derived from HSE06, and from the study of doping limits (r2SCAN, against HSE06's band edges) gives rock-salt CdS (Fm-3m) a Fermi energy range ΔE$_F$ between the two doping limits of 1.91 eV.
r2SCAN predicts that Sm5Tl4 (I4/mmm) has a mean surface energy of the equilibrium morphology of 0.90 J/m², a proportion of the equilibrium particle surface occupied by the dominant facet type of 31 %, a flatness of the crystal's equilibrium form of 1, a Wulff shape elongation of 1.03 and a Wulff shape sphericity Ψ of 0.95.